formula & space group & system & method & result \\
\hline
AgIrAsO6 & P-31c, trigonal & 193Ir nuclear gamma resonance (NGR) spectrum & r2SCAN & nuclear quadrupole splitting of Ir 0.90 mm/s; EFG V_zz (Ir) 5.54 ×10²¹ V/m²; EFG asymmetry parameter η at the Ir site 0.59 \\
Ca4Pt3Au & Pmm2, orthorhombic & 197Au nuclear gamma resonance (NGR) spectrum & r2SCAN & nuclear quadrupole splitting of Au 2.16 mm/s; EFG V_zz (Au) 19.9 ×10²¹ V/m²; EFG asymmetry parameter η at the Au site 0.38 \\
UAuGe & P6_3/mmc, hexagonal & 197Au nuclear gamma resonance (NGR) spectrum & r2SCAN & nuclear quadrupole splitting of Au 2.00 mm/s; EFG V_zz (Au) 18.9 ×10²¹ V/m²; EFG asymmetry parameter η at the Au site 0.04 \\
Fe4Ir2InSi & P-4m2 & 193Ir Mössbauer spectrum & r2SCAN & nuclear quadrupole splitting of Ir 0.49 mm/s; EFG V_zz (Ir) 2.95 ×10²¹ V/m²; EFG asymmetry parameter η at the Ir site 0.69 \\
MoCrNiIr & Pmmm & 193Ir Mössbauer spectrum & r2SCAN & nuclear quadrupole splitting of Ir -0.96 mm/s; EFG V_zz (Ir) -6.23 ×10²¹ V/m²; EFG asymmetry parameter η at the Ir site 0.08 \\
ordered K0.5Na1.5AuSb & Pm, monoclinic & 197Au nuclear gamma resonance (NGR) spectrum & r²SCAN+rVV10 & nuclear quadrupole splitting of Au -4.67 mm/s; EFG V_zz (Au) -42.4 ×10²¹ V/m²; EFG asymmetry parameter η at the Au site 0.49 \\
Pd5AuBi & P4/mmm, tetragonal & 197Au nuclear gamma resonance (NGR) spectrum & r2SCAN & nuclear quadrupole splitting of Au 0.04 mm/s; EFG V_zz (Au) 0.39 ×10²¹ V/m²; EFG asymmetry parameter η at the Au site 0.00 \\
ScIr4Zn8 & I4/mmm, tetragonal & 193Ir nuclear gamma resonance (NGR) spectrum & r2SCAN & nuclear quadrupole splitting of Ir -4.24 mm/s; EFG V_zz (Ir) -27.4 ×10²¹ V/m²; EFG asymmetry parameter η at the Ir site 0.06 \\
NiAu2ScO6 & C2/c, monoclinic & 197Au nuclear gamma resonance (NGR) spectrum & r2SCAN & nuclear quadrupole splitting of Au -1.26 mm/s; EFG V_zz (Au) -11.2 ×10²¹ V/m²; EFG asymmetry parameter η at the Au site 0.63 \\
Ba2IrPdGe & P4/nmm, tetragonal & 193Ir nuclear gamma resonance (NGR) spectrum & r2SCAN & nuclear quadrupole splitting of Ir 0.11 mm/s; EFG V_zz (Ir) 0.73 ×10²¹ V/m²; EFG asymmetry parameter η at the Ir site 0.00 \\
BaFeIrO6 & P312, trigonal & 193Ir nuclear gamma resonance (NGR) spectrum & r2SCAN & nuclear quadrupole splitting of Ir -1.46 mm/s; EFG V_zz (Ir) -8.32 ×10²¹ V/m²; EFG asymmetry parameter η at the Ir site 0.93 \\
CaIrZn & C2/m & 193Ir Mössbauer spectrum & r2SCAN & nuclear quadrupole splitting of Ir -0.58 mm/s; EFG V_zz (Ir) -3.36 ×10²¹ V/m²; EFG asymmetry parameter η at the Ir site 0.84 \\
MnAg2Au & I-4m2, tetragonal & 197Au nuclear gamma resonance (NGR) spectrum & r2SCAN & nuclear quadrupole splitting of Au -0.13 mm/s; EFG V_zz (Au) -1.18 ×10²¹ V/m²; EFG asymmetry parameter η at the Au site 0.65 \\
CuAu2Zn & P4/mmm, tetragonal & 197Au nuclear gamma resonance (NGR) spectrum & r2SCAN & nuclear quadrupole splitting of Au -1.03 mm/s; EFG V_zz (Au) -9.18 ×10²¹ V/m²; EFG asymmetry parameter η at the Au site 0.60 \\
Y2IrSi & Amm2, orthorhombic & 193Ir nuclear gamma resonance (NGR) spectrum & r2SCAN & nuclear quadrupole splitting of Ir 3.35 mm/s; EFG V_zz (Ir) 20.0 ×10²¹ V/m²; EFG asymmetry parameter η at the Ir site 0.73 \\
CrRh6Ir & P4/mmm, tetragonal & 193Ir nuclear gamma resonance (NGR) spectrum & r2SCAN & nuclear quadrupole splitting of Ir 0.67 mm/s; EFG V_zz (Ir) 4.33 ×10²¹ V/m²; EFG asymmetry parameter η at the Ir site 0.10 \\